Calculated properties

formula  space group  theory  computed bandgap energy [eV]
MnV$_3$Ta$_2$  R$\bar{3}$m  r2SCAN  0.00
Ga$_2$CuAsSe$_2$  I$\bar{4}$m2  r²SCAN+rVV10  0.22
cadmium cyanamide  I$\bar{4}$2d  HSE06  3.77
Hf2SiC  P63/mmc  r2SCAN  0.00